MgIn2S4 in P63mc, #186 by rev-vdW-DF2 => volumetric mass density 3.816 g/cm3, mean nearest-neighbour distance 2.496 Å, cell length a 3.995 Å, cell parameter along the c axis 24.06 Å, average of the 4 shortest interatomic distances from the Mg site 2.441 Å; vs experimental value: MgIn2S4 (spinel, Fd-3m): density 4.132 g/cm³ (X-ray density)
Ge6Si5C3 in Cm, #8, -2% uniaxial deformation along [001] by DFT (PBEsol) => volume 16.5 A^3/atom